Computed values

At the PBEsol ΔSCF on HSE06 geometries level, an added F atom (bonded to 1 Si at 1.75 Å; 0.6 Å into the amorphous SiO2 from the interface at the Si face (0001) of 4H-SiC) at an O vacancy with added F (charge -1; 0.8 Å into the amorphous SiO2 from the interface at the Si face (0001) of 4H-SiC) in a stack of SiO2 on the {0001} faces of 4H-SiC (remark: atoms' shifts narrowly missed their lab check; one small model of the interface; the passivant doesn't stay bonded at the defect) shows a binding-energy separation between the F 1s core level and the 4H-SiC VBM (calibrated with one measured line) of 683.09 eV.
At the r2SCAN ΔSCF on r2SCAN+rVV10 geometries level, a surface F atom (bonded to Al, and to Hf of the adsorbate; accepting an H bond from N; level with the adsorbate-free surface's top heavy atom; one of 2 alike) beside intact adsorbed Hf(NMe2)4 on AlN(10-10), with one F on each top Al and one H on each top N (surface coverage 1.08 nm⁻²) (remark: its lab check passed, but had no case like this) shows a F 1s core-level binding energy (CLBE, from the surface's pre-adsorption vacuum level, aligned to one measured peak) of 691.91 eV.
At the r2SCAN ΔSCF on r2SCAN+rVV10 geometries level, an F atom (bonded to H, and to Hf of the surface; donating an H bond to O) of intact adsorbed HF on hydroxylated monoclinic HfO2(001), with 7.6 bridging OH per nm² (coverage 0.95 per nm²) (remark: its lab check passed, but had no case like this; at best metastable, as a reacted form is lower) shows a F 1s core-level binding energy (CLBE, from the surface's pre-adsorption vacuum level, aligned to one measured peak) of 691.32 eV.
According to PBEsol ΔSCF on r2SCAN+rVV10 geometries, an F atom (bonded to Ge of the surface) of reacted NF3 (split into F2N (on Ge) and F (on Ge)) on Ge(100)-(2×1) with the dangling bond of every dimer atom saturated by one H (surface coverage 0.78 nm⁻²) (remark: other products may be lower) has a F 1s core-level binding energy (CLBE, from the surface's pre-adsorption vacuum level, aligned to one measured peak) of 688.88 eV.
According to RPBE ΔSCF on r2SCAN+rVV10 geometries, an F atom (in F5Mo; bonded to Mo) of the adsorbed product of the step MoF6 → MoF5* + F* on adsorbate-free Cu(111) (surface coverage 1.14 nm⁻²) (remark: its lab check passed, but had no case like this; may be in another magnetic state; the product may have lower forms) has a BE(F 1s) relative to the Fermi edge with single-line experimental calibration of 683.29 eV.
According to r2SCAN ΔSCF on r2SCAN+rVV10 geometries, an F atom (in ClF, which has no bond to the surface; bonded to Cl) of reacted ClF3 (split into ClF2 (on Ti) and F (on Ti)) on (111) face of TiN with NH filling all positions of the missing next nitrogen layer (surface coverage 1.08 nm⁻²) (remark: its lab check passed, but had no case like this; an idealized termination; other products may be lower; a charge-transfer final state, so the main line may lie higher) has a BE(F 1s) relative to the Fermi edge with single-line experimental calibration of 683.90 eV.
According to r2SCAN ΔSCF on r2SCAN+rVV10 geometries, an F atom (in C5H3F6O2; bonded to C; one of 6 alike) of reacted hexafluoroacetylacetone (enol) (turned into C5H3F6O2 (with H from the slab, on Si)) on hydrogen-passivated Si(110) surface with one H per outermost Si atom (surface coverage 0.80 nm⁻²) (remark: its lab check passed, but had no case like this; other products may be lower) has a F 1s core-level binding energy (CLBE, from the surface's pre-adsorption vacuum level, aligned to one measured peak) of 693.01 eV.
According to RPBE ΔSCF on r2SCAN+rVV10 geometries, an F atom (bonded to Ta; 4.4 Å above the adsorbate-free surface's top heavy atom) of intact adsorbed TaF5 on adsorbate-free Ir(111) (surface coverage 0.98 nm⁻²) (remark: its lab check passed, but had no case like this; a charge-transfer final state, so the main line may lie higher) has a BE(F 1s) relative to the Fermi edge with single-line experimental calibration of 684.14 eV.
According to HSE06 ΔSCF on r2SCAN+rVV10 geometries, a surface F atom (bonded to 3 Zn; 1.2 Å below the adsorbate-free surface's top heavy atom; one of 2 alike) beside reacted HBr (split into Br (on Zn) and H (on O)) on fluorinated hexagonal (wurtzite) ZnO(10-10) with a surface F density of 11.9 nm⁻² (surface coverage 0.75 nm⁻²) (remark: its lab check passed, but had no case like this; the surface is metastable, as it has a lower form; other products may be lower) has a F 1s core-level binding energy (CLBE, from the surface's pre-adsorption vacuum level, aligned to one measured peak) of 691.35 eV.